Computed values

* amorphous indium gallium zinc oxide with an atomic ratio of In:Ga:Zn = 1:3:2, O atom (bonded to 2 Ga and 1 Zn; 3.52 Å from the defect) at an O vacancy (charge +2; the missing O was bonded to 1 In, 1 Ga and 1 Zn; nearest metals In at 2.2 Å, Ga at 2.5 Å, Zn at 2.7 Å, Zn at 3.0 Å and Ga at 3.8 Å): r2SCAN meta-GGA (remark: such values missed their lab check; a learned potential made the glass; includes a lasting rearrangement of the glass) quadrupole coupling C_Q of ¹⁷O 5.65 MHz, field-gradient asymmetry η 0.24
* amorphous indium gallium zinc oxide with an atomic ratio of In:Ga:Zn = 2:1:2, O atom (bonded to 1 Ga and 3 Zn; 2.70 Å from the defect) at an O vacancy (charge 0; the missing O was bonded to 1 In and 2 Ga; nearest metals Ga at 1.6 Å, Ga at 1.6 Å, In at 2.7 Å, Ga at 3.2 Å and Zn at 3.3 Å): LAK on r2SCAN geometries (remark: such values missed their lab check; a learned potential made the glass; the sign means little, as η is near 1) quadrupole coupling C_Q of ¹⁷O -1.66 MHz
* amorphous indium gallium zinc oxide with an atomic ratio of In:Ga:Zn = 4:1:1, O atom (bonded to 3 In; 3.14 Å from the defect) at interstitial H (charge -1; as H on metal; nearest metals Zn at 1.6 Å, In at 1.8 Å, In at 3.0 Å, Ga at 3.2 Å and In at 3.2 Å): LAK on r2SCAN geometries (remark: such values missed their lab check; a learned potential made the glass; usually not the lowest form at this charge) quadrupole coupling C_Q of ¹⁷O 4.05 MHz
* amorphous Ga2O3, O atom (bonded to 3 Ga; 3.41 Å from the defect) at an O vacancy holding two H (charge 0; as two H on metals; the missing O was bonded to 3 Ga; nearest metals Ga at 1.6 Å, Ga at 1.8 Å, Ga at 2.7 Å, Ga at 2.8 Å and Ga at 3.4 Å): LAK on r2SCAN geometries (remark: such values missed their lab check; a learned potential made the glass) quadrupole coupling C_Q of ¹⁷O 4.53 MHz
* amorphous indium-gallium oxide (2:1 In:Ga), O atom (bonded to 3 In and 1 Ga at 1.94 to 2.24 Å), quenched, defect-free, sample ID 2: LAK on r2SCAN geometries (remark: such values missed their lab check; a learned potential made the glass) quadrupole coupling C_Q of ¹⁷O 2.32 MHz
* reduced-density amorphous InGaZnO₄ (ρ = 5.24 g cm⁻³), O atom (bonded to 1 In, 1 Ga and 1 Zn; 2.74 Å from the defect) at interstitial H (charge -1; as H on metal; nearest metals Zn at 1.6 Å, In at 2.0 Å, Ga at 2.9 Å, Ga at 3.1 Å and In at 3.3 Å): HSE06 on r2SCAN geometries (remark: such values missed their lab check; a learned potential made the glass; usually not the lowest form at this charge) quadrupole coupling C_Q of ¹⁷O 6.04 MHz
* amorphous indium gallium zinc oxide with an atomic ratio of In:Ga:Zn = 1:2:1, O atom (bonded to 3 In; 2.90 Å from the defect) at an O vacancy holding two H (charge +2; as one H on metal and a hydroxyl; the missing O was bonded to 1 In, 2 Ga and 1 Zn; nearest metals Ga at 1.7 Å, Ga at 2.2 Å, In at 2.4 Å, Zn at 2.5 Å and Zn at 3.6 Å): r2SCAN meta-GGA (remark: such values missed their lab check; a learned potential made the glass) quadrupole coupling C_Q of ¹⁷O 5.55 MHz, field-gradient asymmetry η 0.06
* amorphous indium gallium zinc oxide with an atomic ratio of In:Ga:Zn = 4:2:3, O atom (bonded to 4 In; 4.00 Å from the defect) at an O vacancy holding two H (charge +2; as one H on metal and a hydroxyl; the missing O was bonded to 3 In and 1 Zn; nearest metals In at 2.0 Å, Zn at 2.1 Å, In at 2.3 Å, In at 2.7 Å and Ga at 3.1 Å): HSE06 on r2SCAN geometries (remark: such values missed their lab check; a learned potential made the glass) quadrupole coupling C_Q of ¹⁷O -3.63 MHz